Simulation summary

Compound, Space group, Case, Theory, Energy of formation [eV per atom]
CsSb2F7, C2, no spin, r2SCAN, -2.64
simple cubic Bi, -, -, r2SCAN+rVV10, 0.05
Y4NiZn3, Im-3m, -, r2SCAN, -0.35
Na2Te3, Immm, -, r2SCAN+rVV10, -0.65